Task: estimate the r²SCAN result for YMg4Pd [Pmma].
Answer: Y 4d partial density of states at the Fermi level per eV per Y atom 1.45 and Pd 4d partial density of states at the Fermi level per eV per Pd atom 0.11

Task: estimate the r²SCAN result for Ta2Ni9Al [P4/mmm].
Answer: Ta 5d partial density of states at the Fermi level per eV per Ta atom 1.09, Ni 3d partial density of states at the Fermi level per eV per Ni atom 0.40 and Al 3p partial density of states at the Fermi level per eV per Al atom 0.48